formula & symmetry & case & method & remark & result & measured \\
\hline
stishovite (SiO$_{2}$) & - & neutral native O interstitial, biaxially strained by -3.6% in the (001) plane, supercell of 24 atoms, silicon-rich & PET-OMat-S (machine-learned potential) & - & formation energy 9.96 eV & - \\
ThPd$_{2}$Si$_{2}$ & I4/mmm & (100) slab, 6.3 Å thick film & PBEsol & - & surface energy 1.86 J/m2 & - \\
Pb$_{2}$STe & P3m1 & - & PBEsol & - & formation energy -0.39 eV/atom & - \\
PbSn4Se5 & I4/mmm & (110) surface, 6.0 Å film & r2SCAN & - & ionization energy 4.24 eV & - \\
Ga$_{3}$AlP$_{4}$ & Amm2 & S substitutional on P (next to 4 Ga), site fraction 1/16 & PBE & - & lattice constant a 3.931 Å; lattice constant b 7.800 Å; lattice constant c 10.94 Å; mean distance from the doped site to its 4 nearest neighbours 2.476 Å; change in volume per atom 0.379 % & - \\
CaNi$_{2}$As$_{2}$ & I4/mmm & (100) slab, 8.2 Å thick film & PBE & - & surface energy 0.90 J/m2 & - \\
orthorhombic MgSiN$_{2}$ & Pna2$_{1}$ & (100) slab, 10.6 Å thick film & PBE & - & calculated band gap 2.13 eV & bulk MgSiN2 (Pna21): band gap = 5.6 eV (X-ray emission and absorption) \\
Al$_{2}$Cl$_{5}$F & - & atomically thin sheet & r2SCAN & doubtful: the cell and its end members may not have kept one structure & energy of mixing from AlCl3 and AlF3 as such sheets 21.12 meV/atom & - \\
4H-PbI$_{2}$ & - & atomically thin sheet, 1 ML & PBE+D3(BJ) & - & mean electron effective mass 0.27 m_e & - \\
ZnSnO$_{3}$ & C2/m & (001) slab, 7.7 Å thick film & HSE06@PBE & - & ionization energy 9.03 eV & - \\
ScGa2AlN4 & P-42m & Cd substituting for Al, 1 in 4 & PW91 & - & net spin moment of the cell 0.993 μB; largest spin moment on one atom 0.103 μB & - \\
4H-SiC & P63mc & (10-10) surface, 10.7 Å film, hydrogen-capped & PBE & - & surface energy relative to the bulk and H2 molecules -0.078 J/m² & - \\
CsCd$_{4}$As$_{3}$ & R$\bar{3}$m & neutral Cd vacancy (4-fold site), 32-atom supercell, elemental reference states & r2SCAN & - & formation energy 1.32 eV & - \\
RbNaTa4O12 & F-43m & - & PBE & - & volume 16.4 Å³/atom & - \\
C15 HfZn$_{2}$ & Fd$\bar{3}$m & neutral Hf vacancy, 24-atom simulation cell, Hf-rich chemical potentials & r2SCAN & - & formation energy 1.53 eV & - \\
Cs2RbTaO8 & I-42m & N substituting for O (7-fold site), 1 in 16 & HSE06+D3(BJ) & doubtful & calculated widest gap near the Fermi level 3.320 eV & - \\
Li2Pt & P6/mmm & (11-20) surface, 10.4 Å film & r2SCAN & - & work function 3.52 eV & - \\
ordered Sb2Se0.5S0.5Te2 & Pm, no. 6 & - & PBEsol & doubtful: it includes the strain energy of another functional's geometry & energy of mixing from Sb2SeTe2 and Sb2STe2 in the P21/m structure -0.020 meV/atom & - \\
Al$_{2}$SeS & Pmn2$_{1}$ & (100) slab, 3.7 Å thick film & r2SCAN & - & electron affinity 3.29 eV & - \\
TaMoSe4 & P-6m2 & Bi substituting for Ta, 1 in 4 & rev-vdW-DF2 & - & substitution energy 3.95 eV & - \\
Pd & - & thin (110)-oriented layer, thickness ~8 Å, Pt replacing the outermost Pd atoms & PBEsol & - & density of states within about 0.2 eV of the Fermi level 2.305 states/eV per atom & - \\
Ni & - & (110) slab, 4.9 Å thick film & PBEsol & - & mean distance to the nearest neighbour 2.383 Å; distance between the film's outermost nuclei 3.477 Å; shortest distance between two atoms 2.383 Å & - \\
BaSr$_{2}$Sc$_{2}$S$_{6}$ & I4mm & - & PET-MAD-S 1.6 (machine-learned potential) & - & volume 26.3 Å³/atom & - \\
Mo$_{3}$SSe$_{4}$Te & Cm & atomically thin sheet, 1 ML & PET-OMat-S+D3(BJ) (machine-learned potential) & - & formation energy -0.55 eV/atom & - \\
MoSeTe & P6$_{3}$mc & atomically thin sheet, 2-layer stack & LDA & doubtful & ionization energy 5.71 eV & - \\
GaAl$_{11}$ & Amm2 & neutral Ga antisite on the Al site (site 8 of 8), 36-atom simulation cell, Ga-rich chemical potentials & PBEsol & doubtful & formation energy 0.06 eV & - \\
BeCl2 & C2/c & S substituting for Cl, 1 in 20 & r2SCAN+D3(BJ) & - & lattice constant a 7.287 Å; lattice constant b 9.780 Å; lattice constant c 5.106 Å; mean distance from the doped site to its 2 nearest neighbours 2.076 Å; change in volume per atom -0.294 % & - \\
Li2AgGe & Fm-3m & - & r2SCAN & - & density of states within about 0.2 eV of the Fermi level 0.282 states/eV per atom; mean Fermi velocity 10.21 10⁵ m/s & - \\
Li2Ga2AlGe & P1 & - & PBEsol & - & lattice constant a 4.209 Å; lattice constant b 7.425 Å; lattice constant c 7.907 Å & - \\
Pb$_{2}$ZrTiO$_{6}$ & P4mm & - & PBEsol & - & volume 13.5 Å³/atom & - \\
MnFeNi & Pmmm & (110) slab, 4.0 Å thick film & r2SCAN & doubtful & work function 4.69 eV & - \\
Mg3CdZn2O6 & Cm & - & MACE-MPA-0 (machine-learned potential) & - & formation energy -2.04 eV/atom & - \\